At the DFT (PBEsol) level, Cu1 In2 Sn2 in C2/c (-3% uniaxial strain parallel to [010]) shows a mean atomic volume of 22.6 Å3/atom.